Computed values

Within DFT (LDA), a (100)-oriented GePt2Si surface (#31) (film thickness 5.4 Å) is found to have a surface formation energy of 1.7 J m-2.
HfO8TiW2 (#47) was studied in PET-MAD-S 1.6 (machine-learned potential), where its bulk modulus B0 equals 245 GPa.
a (100)-oriented NbP2Ta surface (#44) (film thickness 8.3 Å) was studied in DFT (PBE) (remark: doubtful), where its density of states within about 0.2 eV of the Fermi energy equals 0.504 states/eV per atom.
Within PBE+D3(BJ), Br_S (next to 3 Mo) in MoS2Se2W (#156) (site fraction 1/8) is found to have a cell parameter a of 3.219 Å, a length of lattice vector c of 12.53 Å, an average nearest-neighbor distance at the 3-coordinate dopant site of 2.610 Å and a volume change per atom of 1.000 %.
Within SevenNet-0+D3(BJ) (machine-learned potential), CdHgTe2 (#8) is found to have a bulk modulus B0 of 40 GPa.
Within GFN1-xTB (tight binding), Sc substituting for Nb in a sheet of NbWS4 (1 in 6) is found to have a density of states within about 0.4 eV of the Fermi energy of 0.507 states/eV per atom.
Within MACE-MPA-0 (machine-learned potential), a (110) slab of cerium monosulfide (CeS) (#225) (film thickness 5.9 Å) is found to have a surface formation energy of 1.1 J m-2.
Within PET-OMAD-S (machine-learned potential), Al2GaIn3N6 (#157) is found to have a Voigt–Reuss–Hill shear modulus of 68.85 GPa, a Young's modulus (Voigt–Reuss–Hill average) of 180.1 GPa, an ω_max(Γ) of the simulation cell of 695.1 1/cm, a ΔH_mix relative to InAlN2 (P3m1) and InGaN2 (P3m1) of -1.857 meV atom⁻¹, a Voigt-Reuss-Hill Poisson ratio ν_VRH of 0.307 and a Vickers hardness HV from an empirical formula of 10.40 GPa.
Within DFT (r2SCAN), Co2NiRuSi8 (#47) is found to have an enthalpy of formation of -0.4 eV atom⁻¹.
Within DFT (LDA), a (100) film of F4GaRb (≈7-Å-thick layer, indices in the ordered crystal's lattice basis) is found to have an IP of 8.9 eV.
Within DFT (PBEsol), a (110)-oriented CsCl-type AgSc surface (film thickness 12.0 Å) is found to have a surface formation energy of 1.3 J m-2.
Within PET-OMat-S (machine-learned potential), Ag2AlCu (#156) is found to have an enthalpy of formation of 0.0 eV atom⁻¹.
Within DFT (PBE), a (0001) film of In3Ni2 (with a thickness of about 10 Å) is found to have a density of states within about 0.2 eV of the Fermi energy of 0.456 states/eV per atom.
a (010)-oriented C4MoNbZr2 surface (#12) (film thickness 6.4 Å) was studied in DFT (PBE), where its work function φ equals 3.6 eV.
Within DFT (PBEsol), a (001)-oriented BCoW surface (#62) (film thickness 6.6 Å) is found to have a surface formation energy of 4.3 J m-2.
Within DFT (r2SCAN), v_Ti[0] (site 2 of 3) in O8Ti3Zr (#6) (vs. pure elements, 24 atoms/cell) is found to have an E_f of 14.8 eV.